{"compound": "orthorhombic Y2Ga2Sn", "space_group": "Cmmm", "method": "r2SCAN", "real part of the relative permittivity at 633 nm": -1.4, "imaginary part of the dielectric function at 633 nm": 19}